WYN₃ (No. 63); MS2 (remark: doubtful: it includes the strain energy of another functional's geometry); formation energy per atom -1.0 eV per atom
indium nitride (No. 160); r2SCAN meta-GGA; formation energy per atom -0.1 eV per atom; vs observed: InN (wurtzite, P63mc): formation enthalpy -4.6 kcal/mol, or -0.0997 eV/atom (298 K)